Crystal; Symmetry; System; Method; Remark; Result
ZnO(0001)A on InGaO3(0001); -; -; r2SCAN+rVV10 with HSE06 band edges; -; "VBO (ZnO − InGaO3) 0.672 eV; CBO (ZnO − InGaO3) -0.104 eV"
Si(110) covered by Na4OI2(001), coincidence cell 2; -; -; r2SCAN+rVV10; -; "interfacial work of separation 0.178 J m-2; minimum distance across the interface d_min 3.23 Å; interface dipole -0.648 eV"
Mn4FeCo3; Immm; (010) surface; DFT (r2SCAN); -; workfunction 4.47 eV
C2/m Ni3Sn4(001) on I-42d AgGaTe2(103); -; -; r2SCAN+rVV10; this method failed a lab check: work of separation; interfacial work of separation 1.14 J m-2